[GGA-PBEsol] CsClBr₆ [R3̄m, #166]: avg. NN distance rNN = 2.587 angstrom, a-axis lattice constant = 10.89 angstrom, unit-cell edge length c = 8.442 angstrom, Br-site bond distance averaged over the first neighbor shell = 2.375 angstrom
[mBEEF] SrZnC2O6 [R-3]: direction-averaged hole mass mh (harmonic mean) = 2.834 m_0
[r²SCAN] In2Al4AsP3Sb2 [C2]: formation enthalpy = -0.4 eV/atom
[r²SCAN] CaKAt₃ [P6₃/mmc, #194] (remark: without LO-TO splitting): highest phonon wavenumber at q = 0 (without LO–TO splitting) = 227 cm⁻¹